crystal	symmetry	system	functional	result
La2NiCu3Si4	#115	substitutional Zn impurity at the Cu site (site 1 of 3), 1 out of 9	DFT-PBEsol	density of states within about 0.4 eV of the Fermi level 0.352 states/eV per atom
ordered Hf0.75Zr0.25TiGe	#38	-	DFT-PBEsol	volume 17.3 Å³ per atom
ReOF2	#12	-	v2-sregTM	density of states within about 0.2 eV of the Fermi level 0.203 states/eV per atom
NiBiSe(001) surface	#198	9.2 Å slab	PBEsol+DMFT	calculated band gap 0.00 eV